LDA gives Li2TlCl3 (space group Immm) a hole eff. mass (directional harmonic avg.) of 0.865 mₑ.
HSE06+D3 predicts that a sheet of Al2Se5 (space group C2/m) (4 layers) (remark: doubtful) has a hole eff. mass (directional harmonic avg.) of 0.700 mₑ.
r²SCAN gives AlCrGaInO6 (space group R3) a hole eff. mass (directional harmonic avg.) of 3.857 mₑ, a G_Hill of 110.1 GPa, a Young's modulus E in the Hill approximation of 282.8 GPa, an elastic stiffness coefficient c11 of 398.8 GPa, an elastic stiffness coefficient c12 of 172.7 GPa and an elastic stiffness coefficient c13 of 131.3 GPa.
WC gives RhCo3As4P4 (space group P1) (remark: doubtful) a hole eff. mass (directional harmonic avg.) of 0.662 mₑ.
r²SCAN+D3(BJ)-ATM+SOC predicts that a two-dimensional crystal of InS (space group R-3m) (2 layers) has a hole eff. mass (directional harmonic avg.) of 4.990 mₑ.
rev-vdW-DF2 gives a two-dimensional crystal of MoWSnS6 (space group Cm) (2 layers) a hole eff. mass (directional harmonic avg.) of 0.811 mₑ.
GGA-PBEsol gives InSc2YN4 (space group Imma) a hole eff. mass (directional harmonic avg.) of 0.389 mₑ, a G_Hill of 125.5 GPa, a Young's modulus E in the Hill approximation of 308.8 GPa, a polycrystalline Poisson's ratio ν (Hill average) of 0.230 and a speed of sound (longitudinal, polycrystalline) of 7.797 km s⁻¹.
r²SCAN predicts that AgCuAl2Te4 (space group I-42m) has a hole eff. mass (directional harmonic avg.) of 0.288 mₑ, a G_Hill of 21.45 GPa, a Young's modulus E in the Hill approximation of 56.64 GPa, an elastic stiffness coefficient c11 of 71.31 GPa, an elastic stiffness coefficient c12 of 45.35 GPa and an elastic stiffness coefficient c13 of 42.46 GPa.
r²SCAN predicts that Al2Si2O7 (space group C2/m) (remark: doubtful) has a hole eff. mass (directional harmonic avg.) of 1.909 mₑ.
r²SCAN gives a two-dimensional crystal of SnGeSe2 (space group P21/c) (1 layer) a hole eff. mass (directional harmonic avg.) of 0.245 mₑ.
LDA predicts that Cs3ClBr2 (space group P-3m1) (remark: doubtful) has a hole eff. mass (directional harmonic avg.) of 1.995 mₑ.
GGA-PBEsol predicts that Al6N4AsP (space group Cm) has a hole eff. mass (directional harmonic avg.) of 0.985 mₑ, a G_Hill of 76.50 GPa, a Young's modulus E in the Hill approximation of 195.7 GPa, a maximum zone-centre phonon frequency ω_max of the modelled cell of 674.8 cm-1, an energy of mixing ΔE_mix (reference states: Al3N2P and Al3N2As, both in space group Cmc21) of 1.642 meV per atom and a polycrystalline Poisson's ratio ν (Hill average) of 0.279.
HSE predicts that spinel Ga2ZnO4 has a hole eff. mass (directional harmonic avg.) of 1.489 mₑ.
LDA predicts that BeCdHgS3 (space group P3m1) has a hole eff. mass (directional harmonic avg.) of 0.285 mₑ.
GGA-PBEsol predicts that Ba2OHI (space group C2/m) has a hole eff. mass (directional harmonic avg.) of 2.016 mₑ, a G_Hill of 13.61 GPa, a Young's modulus E in the Hill approximation of 35.21 GPa, a polycrystalline Poisson's ratio ν (Hill average) of 0.293 and a speed of sound (longitudinal, polycrystalline) of 3.032 km s⁻¹.
r²SCAN predicts that Au2KCs3P2 (space group Pm) has a hole eff. mass (directional harmonic avg.) of 1.289 mₑ.
HSEsol gives NiC4N2H8O4 (space group C2/m) a hole eff. mass (directional harmonic avg.) of 1.286 mₑ and a maximum site-projected spin moment of 1.726 Bohr magnetons.
LDA gives a two-dimensional crystal of CaS2C2O6F6 (space group R-3) (2 layers) a hole eff. mass (directional harmonic avg.) of 2.463 mₑ.
r²SCAN+rVV10 predicts that a two-dimensional crystal of Mg2SeI2 (space group R-3m) (2 layers) has a hole eff. mass (directional harmonic avg.) of 0.512 mₑ.
TASK gives Ca4MnHgO6 (space group C2/m) (remark: doubtful) a hole eff. mass (directional harmonic avg.) of 3.017 mₑ.
r²SCAN predicts that CaO3 (space group Aea2) has a hole eff. mass (directional harmonic avg.) of 1.981 mₑ.
GGA-PBEsol predicts that GaScSi2O7 (space group C2) has a hole eff. mass (directional harmonic avg.) of 2.093 mₑ, a G_Hill of 70.95 GPa, a Young's modulus E in the Hill approximation of 186.9 GPa, a maximum zone-centre phonon frequency ω_max of the modelled cell of 1116 cm-1, a polycrystalline Poisson's ratio ν (Hill average) of 0.317 and a speed of sound (longitudinal, polycrystalline) of 8.221 km s⁻¹.
BEEF-vdW gives Si4SOSe6 (space group Cm) a hole eff. mass (directional harmonic avg.) of 2.091 mₑ.
GGA-PBEsol predicts that Mg2Ge2Sb3As (space group C2) has a hole eff. mass (directional harmonic avg.) of 0.074 mₑ and an energy of mixing ΔE_mix (reference states: MgGeAs2 and MgGeSb2, both in space group I-42d) of 6.651 meV per atom.
r²SCAN gives Pt2Sn2SSe7 (space group Cm) a hole eff. mass (directional harmonic avg.) of 0.419 mₑ.
GGA-PBEsol predicts that Nb3TaSc4O16 (space group C2) (remark: doubtful) has a hole eff. mass (directional harmonic avg.) of 2.489 mₑ.
TM gives SnZr2HfO8 (space group P-42m) (remark: doubtful) a hole eff. mass (directional harmonic avg.) of 1.973 mₑ.
GGA-PBEsol gives Zn2GaPN4 (space group I-4) a hole eff. mass (directional harmonic avg.) of 1.009 mₑ, a G_Hill of 104.5 GPa, a Young's modulus E in the Hill approximation of 266.2 GPa, an elastic stiffness coefficient c11 of 287.1 GPa and an elastic stiffness coefficient c12 of 140.9 GPa.
rev-vdW-DF2 predicts that InSbS (space group Pm) has a hole eff. mass (directional harmonic avg.) of 0.702 mₑ.
HSE12s gives TaNaN2 (space group I-42d) (remark: doubtful) a hole eff. mass (directional harmonic avg.) of 1.245 mₑ.
GGA-PBEsol gives CuSc2LuO6 (space group P-1) (remark: doubtful) a hole eff. mass (directional harmonic avg.) of 1.268 mₑ.
GGA-PBEsol predicts that In2AgNaTe4 (space group I-42m) (remark: doubtful: the gap is so narrow that the bands may be inverted) has a hole eff. mass (directional harmonic avg.) of 0.147 mₑ.